{"formula": "the reaction MoO2Br2* + B* → MoO2Br* + BBr* on Mo(110) precovered with 23.2 B per nm²", "case": "1.12 nm² cell", "xc": "harmonic transition-state theory on rev-vdW-DF2", "remark": "this method missed its lab check on clean surfaces' barriers; only an estimate, as no saddle converged; may be too fast, as any rise to the separated fragments isn't counted", "lg(k_f/s⁻¹) at 200 °C, site-normalised, unit coverages": 12.1, "lg(k_f/s⁻¹) at 300 °C, site-normalised, unit coverages": 12.0, "lg(k_f/s⁻¹) at 400 °C, site-normalised, unit coverages": 11.9}